Calculated properties

[transition-state theory on r2SCAN+rVV10] H-covered Si(001)-2×1, reaction Si2H6(g) + H* → SiH3* + SiH4(g) (exchange with a surface group; the two bonds swap partners) at a surface Ge atom next to Ge, 2.36 nm² cell (remark: not checked against measurements): log k (base 10, s⁻¹) referenced to the adsorbed state, T = 800 °C = 3.0
[transition-state theory on rev-vdW-DF2//r2SCAN+rVV10] clean Si(001)-(2×1) surface, reaction BH3(g) → BH2* + H* (dissociative adsorption) at facing atoms of two dimer rows (bare Si and bare Si), surface cell area 2.36 nm² (remark: r2SCAN+rVV10 missed its lab check on barriers; the path was followed in a higher electronic state): log k (base 10, s⁻¹) referenced to the adsorbed state, T = 400 °C = 8.3, log k (base 10, s⁻¹) referenced to the adsorbed state, T = 600 °C = 9.1, log k (base 10, s⁻¹) referenced to the adsorbed state, T = 800 °C = 9.7, log k (base 10, s⁻¹) referenced to the adsorbed state, T = 1000 °C = 10.0
[transition-state theory on RPBE//r2SCAN+rVV10] α-cristobalite SiO2(101) with 4.9 single silanols per nm², etch step (*O)3SiH + HF(g) + H2O(g) → (*O)2SiHF + *OH + H2O(g) (HF breaking the Si-O back bond, with H2O as the proton's relay), 1.63 nm² cell (remark: r2SCAN+rVV10 missed its lab check on barriers; the products lie above the transition state): decadic logarithm of the barrier-crossing rate constant in s⁻¹ from the adsorbed state at 25 °C = -10.7, decadic logarithm of the barrier-crossing rate constant in s⁻¹ from the adsorbed state at 250 °C = -1.2, decadic logarithm of the barrier-crossing rate constant in s⁻¹ from the adsorbed state at 600 °C = 3.8